Al₂In₄As₃Sb₃ (P3m1, No. 156), Ge dopant on a Sb site (GeSb) (site 3 of 3), substitution level 1/9 / GGA-PBEsol / lattice constant a 4.351 Å / lattice constant c 21.34 Å / mean distance from the doped site to its 4 nearest neighbours 2.506 Å / change in volume per atom -1.524 %
AlB₂, (11-20) film, ~8 Å thick, outermost Al replaced by Mg / GGA-PBEsol / mean distance to the nearest neighbour 1.885 Å / height between the outermost atoms 6.683 Å / distance from a replaced site to the nearest atom of the rest of the film 2.474 Å